First-principles data

We ran r2SCAN molecular dynamics on the recoil ejection of Ta from the surface of bare cubic TaN(100) (kick along the outward normal to the Ta atom, which has 5 Ta-N bonds to the surface and lies 0.35 Å below the highest atom, 0.77 nm² cell at 0 K) (remark: not checked against measurements; r2SCAN probably overstates the slab's magnetism) and found that its outward kinetic energy of escaped tantalum (estimated, 9.477 eV recoil) is 0.14 eV and its outward kinetic energy of escaped tantalum (estimated, 13.27 eV recoil) is 4.02 eV.